Within binary-encounter-Bethe (BEB) theory on Hartree-Fock orbitals with an ωB97M-V threshold, gaseous Ag(NH3) (name: amminesilver) (remark: not checked against measurements; Hartree-Fock's electronic state may differ from DFT's) is found to have a total ionisation cross section σ_ion for 8 eV electrons of 1.03 Å², a total ionisation cross section σ_ion for 10 eV electrons of 1.75 Å², a total ionisation cross section σ_ion for 12 eV electrons of 2.27 Å², a total ionisation cross section σ_ion for 15 eV electrons of 3.19 Å², a total ionisation cross section σ_ion for 20 eV electrons of 4.78 Å² and a total ionisation cross section σ_ion for 30 eV electrons of 6.94 Å². gaseous ZrCl2(OEt) (name: dichloro(ethoxo)zirconium) was studied in binary-encounter-Bethe (BEB) theory on Hartree-Fock orbitals with an ωB97M-V threshold (remark: not checked against measurements; Hartree-Fock's electronic state may differ from DFT's), where its total ionisation cross section σ_ion for 8 eV electrons equals 0.0977 Å², its total ionisation cross section σ_ion for 10 eV electrons equals 0.388 Å², its total ionisation cross section σ_ion for 12 eV electrons equals 0.638 Å², its total ionisation cross section σ_ion for 15 eV electrons equals 2.29 Å², its total ionisation cross section σ_ion for 20 eV electrons equals 6.13 Å² and its total ionisation cross section σ_ion for 30 eV electrons equals 11.4 Å². gaseous BiMe2 (name: dimethylbismuth) was studied in binary-encounter-Bethe (BEB) theory on Hartree-Fock orbitals with an ωB97M-V threshold (remark: not checked against measurements), where its total ionisation cross section σ_ion for 8 eV electrons equals 0.215 Å², its total ionisation cross section σ_ion for 10 eV electrons equals 0.878 Å², its total ionisation cross section σ_ion for 12 eV electrons equals 1.92 Å², its total ionisation cross section σ_ion for 15 eV electrons equals 3.32 Å², its total ionisation cross section σ_ion for 20 eV electrons equals 5.93 Å² and its total ionisation cross section σ_ion for 30 eV electrons equals 9.19 Å². Within binary-encounter-Bethe (BEB) theory on Hartree-Fock orbitals with an ωB97M-V threshold, gaseous SnMe(NMe2)3 (name: tris(dimethylamido)(methyl)tin) (remark: not checked against measurements) is found to have a total ionisation cross section σ_ion for 8 eV electrons of 0.0999 Å², a total ionisation cross section σ_ion for 10 eV electrons of 0.708 Å², a total ionisation cross section σ_ion for 12 eV electrons of 1.70 Å², a total ionisation cross section σ_ion for 15 eV electrons of 4.04 Å², a total ionisation cross section σ_ion for 20 eV electrons of 10.3 Å² and a total ionisation cross section σ_ion for 30 eV electrons of 20.0 Å². gaseous ZrF(OH) (name: fluoro(hydroxo)zirconium) was studied in binary-encounter-Bethe (BEB) theory on Hartree-Fock orbitals with an ωB97M-V threshold (remark: not checked against measurements; its ionization threshold is unsure; Hartree-Fock's electronic state may differ from DFT's; a ground state's spin is unsure), where its total ionisation cross section σ_ion for 8 eV electrons equals 0.334 Å², its total ionisation cross section σ_ion for 10 eV electrons equals 0.931 Å², its total ionisation cross section σ_ion for 12 eV electrons equals 1.48 Å², its total ionisation cross section σ_ion for 15 eV electrons equals 2.21 Å², its total ionisation cross section σ_ion for 20 eV electrons equals 3.56 Å² and its total ionisation cross section σ_ion for 30 eV electrons equals 5.45 Å². gaseous Ru(tBu-dad) (name: (1,4-di-tert-butyl-1,4-diazabutadiene)ruthenium) was studied in binary-encounter-Bethe (BEB) theory on Hartree-Fock orbitals with an ωB97M-V threshold (remark: not checked against measurements; its ionization threshold is unsure; Hartree-Fock's electronic state may differ from DFT's; a ground state's spin is unsure), where its total ionisation cross section σ_ion for 8 eV electrons equals 0.999 Å², its total ionisation cross section σ_ion for 10 eV electrons equals 1.99 Å², its total ionisation cross section σ_ion for 12 eV electrons equals 3.23 Å², its total ionisation cross section σ_ion for 15 eV electrons equals 6.29 Å², its total ionisation cross section σ_ion for 20 eV electrons equals 13.7 Å² and its total ionisation cross section σ_ion for 30 eV electrons equals 24.6 Å². Within binary-encounter-Bethe (BEB) theory on Hartree-Fock orbitals with an ωB97M-V threshold, gaseous Ga(tBu) (name: (tert-butyl)gallium) (remark: not checked against measurements) is found to have a total ionisation cross section σ_ion for 8 eV electrons of 0.275 Å², a total ionisation cross section σ_ion for 10 eV electrons of 0.936 Å², a total ionisation cross section σ_ion for 12 eV electrons of 1.51 Å², a total ionisation cross section σ_ion for 15 eV electrons of 2.94 Å², a total ionisation cross section σ_ion for 20 eV electrons of 6.07 Å² and a total ionisation cross section σ_ion for 30 eV electrons of 10.5 Å². gaseous Ti(OtBu)3 (name: tris(tert-butoxo)titanium) was studied in binary-encounter-Bethe (BEB) theory on Hartree-Fock orbitals with an ωB97M-V threshold (remark: not checked against measurements; Hartree-Fock's electronic state may differ from DFT's), where its total ionisation cross section σ_ion for 8 eV electrons equals 0.0992 Å², its total ionisation cross section σ_ion for 10 eV electrons equals 0.253 Å², its total ionisation cross section σ_ion for 12 eV electrons equals 0.621 Å², its total ionisation cross section σ_ion for 15 eV electrons equals 3.05 Å², its total ionisation cross section σ_ion for 20 eV electrons equals 11.2 Å² and its total ionisation cross section σ_ion for 30 eV electrons equals 23.9 Å².